Calculated properties

| crystal | case | theory | remark | nearest-neighbor Ni-Mo distance (shortest) [Å] | Bader-analysis charge state of the nickel solute (negative = electrons gained) [e] | solute-induced expansion normal to the boundary (relative to the clean boundary) [Å] |
|---|---|---|---|---|---|---|
| Ni at the Σ5 (310)[001] symmetric tilt boundary in body-centred cubic Mo | substitutional (Mo replaced), solute loading 6.37 atoms per nm² | r2SCAN | the solute changed the boundary's structure | 2.46 | -0.76 | -0.50 |